We ran transition-state theory on r2SCAN+rVV10 on Mo(CO)6 adsorbed on a full inhibitor layer of benzenethiol (bound by PhSH → C6H5S* + ½ H2; 2.0 per nm²), less one molecule per cell, on bare W(110) surface (1.48 nm² slab cell, gas phase at 10 Pa) (remark: not checked against measurements; the adsorbed molecule has taken so much charge that it has all but reacted; with estimated vibrations) and found that its common logarithm of the fraction of sites occupied by the intact molecule at equilibrium at 250 °C, disregarding reactions is 0.0.

When H2 adsorbed on Ru(cymene)(chd)-dosed a-HfO₂, 6.7 OH/nm², i.e. O-H* + Ru(cymene)(chd) → O-Ru(cymene)(chd·H)* (1.19 nm² slab cell, gas phase at 10 Pa) is calculated with transition-state theory on ωB97M-V//r2SCAN+rVV10 (remark: not checked against measurements; one patch of a glass that a learned potential made), the common logarithm of the fraction of sites occupied by the intact molecule at equilibrium at 250 °C, disregarding reactions is -7.6.

We ran transition-state theory on rev-vdW-DF2//r2SCAN+rVV10 on bis(cyclopentadienyl)ruthenium adsorbed on 4H-SiC(0001), with one OH on each top Si atom (0.98 nm² cell, gas at 10 Pa) (remark: not checked against measurements; on the hexagonally stacked one of this polytype's two terraces) and found that its common logarithm of the fraction of sites occupied by the intact molecule at equilibrium at 250 °C, disregarding reactions is -8.8.

We ran transition-state theory on HSE06-D3(BJ)//r2SCAN+rVV10 on tetrakis(dimethylamido)hafnium adsorbed on a full inhibitor layer of phenol (bound by phenol → C6H5O* + H*; 1.7 per nm²), less one molecule per cell, on a-Si₃N₄ with 4.3 NH₂/nm² and 4.3 NH/nm² (1.16 nm² slab cell, gas phase at 10 Pa) (remark: not checked against measurements; one patch of a glass that a learned potential made; the slab has a lower form; with estimated vibrations) and found that its common logarithm of the fraction of sites occupied by the intact molecule at equilibrium at 250 °C, disregarding reactions is -7.1.

When HfCl4 adsorbed on a full inhibitor layer of (dimethylamino)trimethylsilane (bound by SiMe3(NMe2) → SiC5H14N* + ½ H2; 2.2 per nm²), less one molecule per cell, on bare Ru(10-10) surface (0.92 nm² slab cell, gas phase at 10 Pa) is calculated with transition-state theory on optB88-vdW//r2SCAN+rVV10 (remark: not checked against measurements; its electronic state is in doubt; r2SCAN+rVV10's magnetism here may be an artefact; with estimated vibrations), the common logarithm of the fraction of sites occupied by the intact molecule at equilibrium at 250 °C, disregarding reactions is 0.0.

We ran transition-state theory on HSE06-D3(BJ)//r2SCAN+rVV10 on tetrakis(dimethylamido)hafnium adsorbed on Ge(100)-(2×1), with one H on each dimer atom (1.28 nm² cell, gas at 10 Pa) (remark: not checked against measurements) and found that its common logarithm of the fraction of sites occupied by the intact molecule at equilibrium at 250 °C, disregarding reactions is -7.7.

When RuO4 adsorbed on α-cristobalite SiO₂(101) surface with 4.9 OCH₃ groups per nm² (1.63 nm² slab cell, gas phase at 10 Pa) is calculated with transition-state theory on optB88-vdW//r2SCAN+rVV10 (remark: not checked against measurements), the common logarithm of the fraction of sites occupied by the intact molecule at equilibrium at 250 °C, disregarding reactions is -7.2.

We ran transition-state theory on optB88-vdW//r2SCAN+rVV10 on H2 adsorbed on amorphous Al₂O₃ with 7.2 OH per nm² after the reaction O-H* + CoCp2 → O-Co(C₅H₅)* + CpH (1.11 nm² slab cell, gas phase at 10 Pa) (remark: not checked against measurements; includes a rearrangement of the surface; its electronic state is in doubt; one patch of a glass that a learned potential made; the precursor's own reaction is doubtful; the slab has a lower form) and found that its common logarithm of the fraction of sites occupied by the intact molecule at equilibrium at 250 °C, disregarding reactions is -10.3.

When tricarbonyl(2,3-dimethylbutadiene)ruthenium adsorbed on OH- and H-passivated Si(100)-(2×1) with one of each on every dimer and the OH groups lined up on a single side of the row (1.18 nm² slab cell, gas phase at 10 Pa) is calculated with transition-state theory on r2SCAN+rVV10 (remark: not checked against measurements), the common logarithm of the fraction of sites occupied by the intact molecule at equilibrium at 250 °C, disregarding reactions is -8.3.

When MoF6 adsorbed on Co(0001)-(1×1)-H with H in fcc sites (0.84 nm² slab cell, gas phase at 10 Pa) is calculated with transition-state theory on rev-vdW-DF2//r2SCAN+rVV10 (remark: not checked against measurements; another reaction may be faster; crowded by its periodic images; the adsorbed molecule is an ion), the common logarithm of the fraction of sites occupied by the intact molecule at equilibrium at 250 °C, disregarding reactions is -6.3.

We ran transition-state theory on r2SCAN+rVV10 on MoF6 adsorbed on a full inhibitor layer of butanethiol (bound by BuSH → C4H9S* + ½ H2; 5.9 per nm²) on bare Mo(110) surface (1.54 nm² slab cell, gas phase at 10 Pa) (remark: not checked against measurements; each molecule is taken to wait as the bound ion; the adsorbed precursor is ionized, so this holds only at about one per cell; with estimated vibrations) and found that its common logarithm of the fraction of sites occupied by the intact molecule at equilibrium at 400 °C, disregarding reactions is -0.8.

We ran transition-state theory on rev-vdW-DF2//r2SCAN+rVV10 on 3-hexyne adsorbed on distorted bare cubic TaN(100) surface (1.54 nm² slab cell, gas phase at 10 Pa) (remark: not checked against measurements; a structure isn't fully relaxed; its electronic state is in doubt; the ideal slab's distortion is peculiar to this cell) and found that its common logarithm of the fraction of sites occupied by the intact molecule at equilibrium at 250 °C, disregarding reactions is 0.0.

We ran transition-state theory on optB88-vdW//r2SCAN+rVV10 on Mo(CO)6 adsorbed on a full inhibitor layer of methanesulfonic acid (bound by MeSO3H → CH3SO3* + ½ H2; 5.6 per nm²) on clean (100)-oriented TiN surface (1.78 nm² slab cell, gas phase at 10 Pa) (remark: not checked against measurements; with estimated vibrations) and found that its common logarithm of the fraction of sites occupied by the intact molecule at equilibrium at 250 °C, disregarding reactions is -8.9.

We ran transition-state theory on HSE06-D3(BJ)//r2SCAN+rVV10 on bis(ethylbenzene)molybdenum adsorbed on amorphous InGaZnO4 with 6.9 OH per nm² (1.16 nm² cell, gas at 10 Pa) (remark: not checked against measurements; an electron probably moves on adsorption; one patch of a glass that a learned potential made; the slab has a lower form) and found that its common logarithm of the fraction of sites occupied by the intact molecule at equilibrium at 250 °C, disregarding reactions is -1.8.

When RuO4 adsorbed on a full inhibitor layer of octylphosphonic acid (bound by OctPO3H2 → PC8H18O3* + ½ H2; 5.4 per nm²), less one molecule per cell, on bare Cu(111) (1.48 nm² cell, gas at 10 Pa) is calculated with transition-state theory on optB88-vdW//r2SCAN+rVV10 (remark: not checked against measurements; it binds more strongly between the inhibitors; the reference layer relaxed to a lower form; with estimated vibrations), the common logarithm of the fraction of sites occupied by the intact molecule at equilibrium at 250 °C, disregarding reactions is -6.7.

We ran transition-state theory on rev-vdW-DF2//r2SCAN+rVV10 on H2 adsorbed on amorphous WO3 with 4.1 OH per nm² (a model of tungsten's native oxide), carrying the product of O-H* + Ru(acac)3 → O-Ru(acac)2* + Hacac (1.46 nm² cell, gas at 10 Pa) (remark: not checked against measurements; one patch of a glass that a learned potential made; the precursor's own reaction is doubtful) and found that its common logarithm of the fraction of sites occupied by the intact molecule at equilibrium at 250 °C, disregarding reactions is -8.2.

When bis(cyclopentadienyl)ruthenium adsorbed on unpassivated (010)-oriented NiSi (Pnma axes, with b the smallest lattice constant) (1.13 nm² slab cell, gas phase at 10 Pa) is calculated with transition-state theory on r2SCAN+rVV10 (remark: not checked against measurements; the adsorbed molecule has a nearly broken bond; the slab has a lower form), the common logarithm of the fraction of sites occupied by the intact molecule at equilibrium at 250 °C, disregarding reactions is 0.0.

When tricarbonyl(trimethylenemethane)ruthenium adsorbed on a full inhibitor layer of ethanol (bound by EtOH + OH* → C2H5O* + H2O; 4.5 per nm²), less one molecule per cell, on hydroxylated monoclinic ZrO2(-111), with 4.5 bridging OH per nm² (1.33 nm² cell, gas at 10 Pa) is calculated with transition-state theory on r2SCAN+rVV10 (remark: not checked against measurements; with estimated vibrations), the common logarithm of the fraction of sites occupied by the intact molecule at equilibrium at 250 °C, disregarding reactions is -5.3.

We ran transition-state theory on rev-vdW-DF2//r2SCAN+rVV10 on tetrakis(dimethylamido)hafnium adsorbed on a full inhibitor layer of pyridine (bound by pyridine → C5H4N* + H*; 2.0 per nm²), less one molecule per cell, on amorphous MoO₃ with 4.1 OH/nm² (model of the native oxide on Mo) (1.46 nm² slab cell, gas phase at 10 Pa) (remark: not checked against measurements; one patch of a glass that a learned potential made; with estimated vibrations) and found that its common logarithm of the fraction of sites occupied by the intact molecule at equilibrium at 250 °C, disregarding reactions is -7.2.

When tetrakis(ethylmethylamido)hafnium adsorbed on bare WC(0001), ending in W (0.88 nm² cell, gas at 10 Pa) is calculated with transition-state theory on rev-vdW-DF2//r2SCAN+rVV10 (remark: not checked against measurements; a lower, reacted state exists; crowded by its periodic images), the common logarithm of the fraction of sites occupied by the intact molecule at equilibrium at 250 °C, disregarding reactions is 0.0.

When tricarbonyl(trimethylenemethane)ruthenium adsorbed on OH-terminated hexagonal La₂O₃(0001) at a coverage of 10.0 OH nm⁻² (1.20 nm² slab cell, gas phase at 10 Pa) is calculated with transition-state theory on optB88-vdW//r2SCAN+rVV10 (remark: not checked against measurements; includes a rearrangement of the surface; the slab has a lower form; the surface has many forms, and lower ones may exist), the common logarithm of the fraction of sites occupied by the intact molecule at equilibrium at 250 °C, disregarding reactions is -6.3.

We ran transition-state theory on r2SCAN+rVV10 on tetrakis(dimethylamido)hafnium adsorbed on a full inhibitor layer of bis(dimethylamino)dimethylsilane (bound by SiMe2(NMe2)2 + H* → SiC4H12N* + C2H7N; 1.9 per nm²) on amorphous-like RuO₂ layer on Ru(0001) with 3.8 surface OH per nm² (modelling Ru's native oxide) (1.57 nm² slab cell, gas phase at 10 Pa) (remark: not checked against measurements; a surface atom is drawn up, over an unknown barrier; one patch of a glass that a learned potential made; with estimated vibrations) and found that its common logarithm of the fraction of sites occupied by the intact molecule at equilibrium at 250 °C, disregarding reactions is -8.3.

When bis(ethylcyclopentadienyl)ruthenium adsorbed on Si₀.₅Ge₀.₅(100):OH,H with OH on Si and H on Ge in each dimer, alternating sides along the row (1.22 nm² slab cell, gas phase at 10 Pa) is calculated with transition-state theory on rev-vdW-DF2//r2SCAN+rVV10 (remark: not checked against measurements; one random arrangement of the alloy), the common logarithm of the fraction of sites occupied by the intact molecule at equilibrium at 250 °C, disregarding reactions is -5.8.